Calculated properties

[r²SCAN] YFCl2 [C2/c]: mean distance from Y to its 2 nearest neighbours = 2.162 Å